When orthorhombic S4 Sc3 [Cmmm, orthorhombic] is calculated with r2SCAN, the bulk modulus B<sub>0</sub> is 78 GPa.